Calculated properties

r²SCAN molecular dynamics gives the recoil ejection of AlF(OH) from the surface of reconstructed OH-terminated amorphous Al2O3 surface with 0.9 HF/nm² added (T = 0 K, supercell area 1.11 nm², one trajectory following a 16.22 eV outward normal recoil of the whole AlF(OH) species, with its Al atom 2.05 Å deeper than the topmost atom and 2 Al–O bonds to the surface) (remark: a learned potential made the glass) a Δr_max of the slab atoms as the ejected AlF(OH) comes clear of 1.29 Å.